First-principles data

compound & space group & method & enthalpy of formation [eV per atom] \\
\hline
Bi2In2Te5 & P-3m1 & vdW-DF-cx & -0.2 \\
ErPbH & P$\bar{6}$m2 & r2SCAN+rVV10 & -0.7 \\